{"formula": "substitutional N at the O site in amorphous InGaZnO4 quenched at 270 K/ps", "case": "O site originally coordinated by Ga (1.82 Å) and two In (2.13 and 2.18 Å)", "xc": "HISS", "remark": "a learned potential made the glass; not checked against measurements, and a related check on crystals missed; one site in one model", "E_CBM - E(+1/−1) [eV]": 1.07, "E(+1/−1) - E_VBM [eV]": 2.12}
{"formula": "isobutane adsorbed on α-cristobalite SiO2(101) with 4.9 single silanols per nm²", "case": "non-dissociative adsorption, θ = 0.61 nm⁻²", "xc": "HSE06-D3//r2SCAN+rVV10", "remark": "the same calculation in r2SCAN+rVV10 missed its lab check", "adsorbate binding energy Eb (more negative = stronger binding) [eV]": -0.40}